Relaxed structures from a DFT study of SiH2Cl adsorbed on Si-terminated tetragonal MoSi2(112) precovered with 16.9 F per nm²

They can include metastable forms and reference structures, such as a clean host or a free molecule. Learned potentials proposed many of the starting structures, and made any amorphous part.

A slab (ClF21H2Mo24Si61), relaxed in rev-vdW-DF2 with the first 48 atoms held:
109
Lattice="12.8556 0 0 -3.222 9.6417 0 0 0 25" pbc="T T F"
Si 3.178 3.18 6
Si 9.606 3.18 6
Si -0.039 6.394 6
Si 6.389 6.394 6
Si 3.172 9.608 6
Si 9.6 9.608 6
Si 5.609 2.397 6.673
Si 12.036 2.397 6.673
Si 2.392 5.611 6.673
Si 8.82 5.611 6.673
Si -0.825 8.825 6.673
Si 5.603 8.825 6.673
Mo 1.581 1.583 7.321
Mo 8.009 1.583 7.321
Mo 4.793 4.797 7.321
Mo 11.22 4.797 7.321
Mo 1.576 8.011 7.321
Mo 8.004 8.011 7.321
Si 3.982 0.769 7.968
Si 10.41 0.769 7.968
Si 0.765 3.983 7.968
Si 7.193 3.983 7.968
Si 3.977 7.197 7.968
Si 10.404 7.197 7.968
Si 3.196 3.199 8.641
Si 9.624 3.199 8.641
Si -0.02 6.413 8.641
Si 6.407 6.413 8.641
Si 3.191 9.627 8.641
Si 9.619 9.627 8.641
Mo 5.597 2.385 9.289
Mo 12.024 2.385 9.289
Mo 2.38 5.599 9.289
Mo 8.808 5.599 9.289
Mo -0.836 8.813 9.289
Mo 5.591 8.813 9.289
Si 1.57 1.571 9.937
Si 7.997 1.571 9.937
Si 4.781 4.785 9.937
Si 11.209 4.785 9.937
Si 1.564 7.999 9.937
Si 7.992 7.999 9.937
Si 4 0.787 10.609
Si 10.428 0.787 10.609
Si 0.784 4.001 10.609
Si 7.212 4.001 10.609
Si 3.995 7.215 10.609
Si 10.423 7.215 10.609
Mo 3.187 3.181 11.204
Mo 9.605 3.18 11.228
Mo 6.395 6.396 11.223
Mo 3.207 9.611 11.227
Mo 9.587 9.625 11.219
Mo -0.049 6.408 11.279
Si 8.756 5.595 11.927
Si 5.659 2.33 11.989
Si 2.386 5.572 11.977
Si 5.553 8.753 11.965
Si -0.903 8.861 12.037
Si 11.964 2.307 12.064
Si 8.04 8.054 12.358
Si 8.144 1.588 12.457
Si 1.641 1.653 12.464
Si 4.795 4.755 12.534
Si 11.155 4.771 12.473
Si 1.614 8.05 12.457
Mo 4.054 0.79 13.131
Mo 7.176 3.988 13.187
Mo 0.78 4.052 13.179
Mo 4.018 7.202 13.19
Mo 10.395 7.311 13.282
Mo 10.407 0.636 13.426
Si -0.364 6.191 13.799
Si 2.89 2.932 14.145
Si 2.681 9.19 14.327
Si 5.945 5.893 14.385
Si 5.193 2.867 14.495
Si 5.375 8.811 14.584
F 8.937 4.861 14.746
Si 8.397 8.369 14.677
F 7.206 0.481 15.038
F 7.952 2.761 15.002
F -0.129 2.998 14.959
F 7.332 6.934 15.041
Si -1.589 8.777 14.999
F -0.125 9.568 14.982
Si 12.017 1.501 15.112
Si 1.741 5.3 15.074
F 3.097 6.228 15.087
F 0.818 0.725 15.156
F 0.658 6.796 15.184
Si 9.347 1.918 15.376
Si 10.026 5.943 15.356
F 2.527 2.49 15.702
F 2.221 8.682 15.797
F 10.223 3.155 15.925
F -1.443 5.274 15.892
F 5.469 5.604 15.908
F 5.485 8.401 16.136
F 8.578 8.62 16.258
F -1.554 8.382 16.544
F 1.588 4.907 16.598
F 11.937 1.464 16.701
F 8.95 1.234 16.755
F 9.342 6.236 16.761
Si 5.192 2.867 16.92
H 4.991 1.436 17.287
H 4.081 3.736 17.377
Cl 6.925 3.538 17.803

A slab (ClF21H2Mo24Si61), relaxed in rev-vdW-DF2 with the first 48 atoms held:
109
Lattice="12.8556 0 0 -3.222 9.6417 0 0 0 25" pbc="T T F"
Si 3.178 3.18 6
Si 9.606 3.18 6
Si -0.039 6.394 6
Si 6.389 6.394 6
Si 3.172 9.608 6
Si 9.6 9.608 6
Si 5.609 2.397 6.673
Si 12.036 2.397 6.673
Si 2.392 5.611 6.673
Si 8.82 5.611 6.673
Si -0.825 8.825 6.673
Si 5.603 8.825 6.673
Mo 1.581 1.583 7.321
Mo 8.009 1.583 7.321
Mo 4.793 4.797 7.321
Mo 11.22 4.797 7.321
Mo 1.576 8.011 7.321
Mo 8.004 8.011 7.321
Si 3.982 0.769 7.968
Si 10.41 0.769 7.968
Si 0.765 3.983 7.968
Si 7.193 3.983 7.968
Si 3.977 7.197 7.968
Si 10.404 7.197 7.968
Si 3.196 3.199 8.641
Si 9.624 3.199 8.641
Si -0.02 6.413 8.641
Si 6.407 6.413 8.641
Si 3.191 9.627 8.641
Si 9.619 9.627 8.641
Mo 5.597 2.385 9.289
Mo 12.024 2.385 9.289
Mo 2.38 5.599 9.289
Mo 8.808 5.599 9.289
Mo -0.836 8.813 9.289
Mo 5.591 8.813 9.289
Si 1.57 1.571 9.937
Si 7.997 1.571 9.937
Si 4.781 4.785 9.937
Si 11.209 4.785 9.937
Si 1.564 7.999 9.937
Si 7.992 7.999 9.937
Si 4 0.787 10.609
Si 10.428 0.787 10.609
Si 0.784 4.001 10.609
Si 7.212 4.001 10.609
Si 3.995 7.215 10.609
Si 10.423 7.215 10.609
Mo 3.159 3.165 11.235
Mo 9.6 3.185 11.229
Mo -0.033 6.39 11.215
Mo 3.175 9.598 11.225
Mo 9.597 9.606 11.204
Mo 6.38 6.404 11.261
Si -0.809 8.742 11.898
Si 5.551 2.331 12.014
Si 11.959 2.409 11.981
Si 8.798 5.578 12.005
Si 5.569 8.801 12.042
Si 2.315 5.537 12.053
Si 8.001 1.599 12.433
Si 4.753 4.787 12.421
Si 1.611 8.012 12.434
Si 1.52 1.559 12.497
Si -1.594 4.841 12.48
Si 8.036 8.054 12.505
Mo -2.4 7.233 13.129
Mo 3.978 0.736 13.225
Mo 10.449 0.853 13.225
Mo 7.21 4.042 13.182
Mo 0.765 3.955 13.263
Mo 4.005 7.248 13.256
Si 9.554 9.564 13.711
Si 9.133 2.732 14.212
Si 5.889 5.847 14.174
Si -0.511 6.007 14.36
Si 2.567 2.38 14.476
Si 2.523 8.947 14.467
Si -0.986 8.998 14.494
F 0.675 7.053 14.888
F 6.097 3.142 14.97
F 10.055 4.153 14.971
F 9.361 6.544 14.984
F 9.315 0.073 15.091
Si 5.247 1.727 15.052
F -0.261 2.98 15.115
Si 2.085 4.923 15.115
Si 8.497 5.102 15.108
F 3.078 6.247 15.067
Si 5.399 8.217 15.107
F 6.728 0.798 15.194
F 6.94 7.508 15.23
F 3.501 3.879 15.3
Si 11.601 1.681 15.417
F 8.518 2.433 15.702
F 5.546 5.514 15.745
F -1.025 5.606 15.844
F 2.018 1.992 15.945
F 2.214 8.553 16
F -1.054 8.836 16.087
F 12.484 0.57 16.209
F 4.817 1.756 16.58
F 1.63 4.942 16.633
F 4.905 8.147 16.614
F 10.818 2.246 16.689
Si 8.238 5.151 17.481
H 7.782 6.525 17.822
H 9.601 4.869 18.006
Cl 6.906 3.774 18.204

A slab (ClF21H2Mo24Si61), relaxed in rev-vdW-DF2 with the first 48 atoms held:
109
Lattice="12.8556 0 0 -3.222 9.6417 0 0 0 25" pbc="T T F"
Si 3.178 3.18 6
Si 9.606 3.18 6
Si -0.039 6.394 6
Si 6.389 6.394 6
Si 3.172 9.608 6
Si 9.6 9.608 6
Si 5.609 2.397 6.673
Si 12.036 2.397 6.673
Si 2.392 5.611 6.673
Si 8.82 5.611 6.673
Si -0.825 8.825 6.673
Si 5.603 8.825 6.673
Mo 1.581 1.583 7.321
Mo 8.009 1.583 7.321
Mo 4.793 4.797 7.321
Mo 11.22 4.797 7.321
Mo 1.576 8.011 7.321
Mo 8.004 8.011 7.321
Si 3.982 0.769 7.968
Si 10.41 0.769 7.968
Si 0.765 3.983 7.968
Si 7.193 3.983 7.968
Si 3.977 7.197 7.968
Si 10.404 7.197 7.968
Si 3.196 3.199 8.641
Si 9.624 3.199 8.641
Si -0.02 6.413 8.641
Si 6.407 6.413 8.641
Si 3.191 9.627 8.641
Si 9.619 9.627 8.641
Mo 5.597 2.385 9.289
Mo 12.024 2.385 9.289
Mo 2.38 5.599 9.289
Mo 8.808 5.599 9.289
Mo -0.836 8.813 9.289
Mo 5.591 8.813 9.289
Si 1.57 1.571 9.937
Si 7.997 1.571 9.937
Si 4.781 4.785 9.937
Si 11.209 4.785 9.937
Si 1.564 7.999 9.937
Si 7.992 7.999 9.937
Si 4 0.787 10.609
Si 10.428 0.787 10.609
Si 0.784 4.001 10.609
Si 7.212 4.001 10.609
Si 3.995 7.215 10.609
Si 10.423 7.215 10.609
Mo 3.172 3.188 11.229
Mo 9.597 3.16 11.239
Mo 6.385 6.389 11.223
Mo 3.168 9.604 11.213
Mo 9.593 9.605 11.242
Mo -0.038 6.394 11.252
Si 11.981 2.342 12.011
Si 5.543 2.376 11.956
Si 8.768 5.548 12.012
Si 2.353 5.586 12.003
Si 5.57 8.748 11.994
Si -0.842 8.785 12.008
Si 1.58 1.592 12.437
Si 4.8 4.818 12.437
Si 11.207 4.791 12.428
Si 8.005 8.006 12.429
Si 7.958 1.529 12.48
Si 1.63 8.07 12.501
Mo 3.993 0.834 13.124
Mo 10.414 0.795 13.238
Mo 0.793 4.027 13.21
Mo 7.189 3.976 13.212
Mo -2.407 7.24 13.217
Mo 4.024 7.209 13.212
Si 2.766 2.661 14.233
Si -0.546 5.844 14.244
Si 2.935 9.406 14.152
Si 9.118 9.05 14.263
Si 8.969 2.535 14.388
Si 5.833 5.65 14.425
Si 5.915 2.126 14.584
F 3.06 0.008 15.014
F -0.253 3.184 15.047
Si 2.087 5.035 15.044
F 9.362 6.316 15.004
F 2.874 6.482 15.038
Si -1.027 8.247 15.036
F 0.395 0.862 15.119
Si 11.746 1.782 15.057
F 3.601 4.15 15.119
Si 8.464 4.929 15.063
F 6.803 7.183 15.111
Si 5.325 8.15 15.069
F 6.226 9.529 15.064
F 9.94 3.962 15.222
F 0.442 7.343 15.154
F 2.466 8.986 15.678
F 2.303 2.28 15.754
F -1.001 5.491 15.767
F 8.664 8.653 15.774
F 8.563 2.059 15.885
F 5.418 5.418 15.975
F -1.507 8.242 16.547
F 11.319 1.726 16.581
F 8.056 4.946 16.598
F 1.653 4.957 16.565
F 4.918 8.089 16.596
Si 5.477 2.056 16.982
H 4.206 1.301 17.123
H 5.341 3.462 17.443
Cl 6.89 1.128 18.148

A slab (F21Mo24Si60), relaxed in rev-vdW-DF2 with the first 48 atoms held:
105
Lattice="12.8556 0 0 -3.222 9.6417 0 0 0 25" pbc="T T F"
Si 3.178 3.18 6
Si 9.606 3.18 6
Si -0.039 6.394 6
Si 6.389 6.394 6
Si 3.172 9.608 6
Si 9.6 9.608 6
Si 5.609 2.397 6.673
Si 12.036 2.397 6.673
Si 2.392 5.611 6.673
Si 8.82 5.611 6.673
Si -0.825 8.825 6.673
Si 5.603 8.825 6.673
Mo 1.581 1.583 7.321
Mo 8.009 1.583 7.321
Mo 4.793 4.797 7.321
Mo 11.22 4.797 7.321
Mo 1.576 8.011 7.321
Mo 8.004 8.011 7.321
Si 3.982 0.769 7.968
Si 10.41 0.769 7.968
Si 0.765 3.983 7.968
Si 7.193 3.983 7.968
Si 3.977 7.197 7.968
Si 10.404 7.197 7.968
Si 3.196 3.199 8.641
Si 9.624 3.199 8.641
Si -0.02 6.413 8.641
Si 6.407 6.413 8.641
Si 3.191 9.627 8.641
Si 9.619 9.627 8.641
Mo 5.597 2.385 9.289
Mo 12.024 2.385 9.289
Mo 2.38 5.599 9.289
Mo 8.808 5.599 9.289
Mo -0.836 8.813 9.289
Mo 5.591 8.813 9.289
Si 1.57 1.571 9.937
Si 7.997 1.571 9.937
Si 4.781 4.785 9.937
Si 11.209 4.785 9.937
Si 1.564 7.999 9.937
Si 7.992 7.999 9.937
Si 4 0.787 10.609
Si 10.428 0.787 10.609
Si 0.784 4.001 10.609
Si 7.212 4.001 10.609
Si 3.995 7.215 10.609
Si 10.423 7.215 10.609
Mo 3.162 3.17 11.233
Mo 9.607 3.189 11.205
Mo -0.033 6.389 11.204
Mo 3.177 9.602 11.22
Mo 9.593 9.608 11.217
Mo 6.391 6.41 11.252
Si 8.8 5.574 11.917
Si -0.802 8.738 11.912
Si 5.565 2.34 12.02
Si 11.954 2.401 11.998
Si 2.319 5.533 12.069
Si 5.56 8.817 12.052
Si 4.78 4.811 12.438
Si 1.615 8.015 12.435
Si 1.52 1.567 12.501
Si 8.029 1.634 12.45
Si -1.564 4.839 12.47
Si 8.022 8.037 12.536
Mo 7.236 4.054 13.146
Mo 10.42 7.187 13.132
Mo 3.979 0.749 13.219
Mo 10.433 0.866 13.235
Mo 0.76 3.951 13.271
Mo 4.008 7.246 13.255
Si 9.506 9.496 13.755
Si 5.972 5.867 14.211
Si 9.114 2.811 14.31
Si 2.589 2.411 14.475
Si 8.966 5.573 14.514
Si -0.63 6.004 14.472
Si -1.016 9.011 14.483
Si 2.518 8.957 14.461
F 6.129 3.158 14.945
F 10.15 4.099 14.922
F 0.624 7.026 14.881
Si 5.27 1.753 15.043
F 9.279 0.099 15.089
F -0.25 2.968 15.117
Si 2.071 4.946 15.119
F 3.08 6.258 15.064
Si 5.379 8.234 15.113
F 6.735 0.801 15.181
F 6.923 7.542 15.213
F 3.507 3.889 15.266
Si 11.599 1.681 15.427
F 8.48 2.506 15.762
F 5.598 5.504 15.751
F 2.041 2.004 15.938
F -1 5.553 15.972
F 2.188 8.554 15.984
F 8.696 5.808 16.075
F -1.023 8.835 16.074
F 12.518 0.571 16.181
F 4.849 1.798 16.572
F 1.66 4.95 16.647
F 4.876 8.158 16.614
F 10.817 2.213 16.705
